Simulation summary

Calculations on the gas-phase protolysis VOCl3 + N2H4 → VO(NH2NH)Cl2 + HCl with ωB97X-D3(BJ) yield a first reactant's reacting V–Cl bond length of 2.12 angstrom, a Mayer bond order (MBO) of the reactive V–Cl bond in the first reactant of 1.12, a Hirshfeld stockholder charge of the first reactant's vanadium atom of 0.45 e, a R_H–N (reacting bond in reactant 2) of 1.02 angstrom and a second-reactant Mayer bond order for the H–N bond that undergoes reaction of 0.99.
Calculations on the VCl3I···AlClI2 product complex formed by gas-phase ligand exchange between VCl4 and AlI3 (S = 1/2) with ωB97X-D3(BJ) yield a vanadium–chlorine distance for the bond that the reaction cleaves of 2.53 angstrom, a Mayer bond order (MBO) of the V–Cl bond cleaved during the reaction of 0.51, an aluminum–iodine distance for the bond that the reaction cleaves of 4.30 angstrom, a Mayer bond order (MBO) of the Al–I bond cleaved during the reaction of 0.00, a r(V–I) for the bond made in the reaction of 2.45 angstrom and a Mayer bond order (MBO) of the V–I bond created during the reaction of 1.43.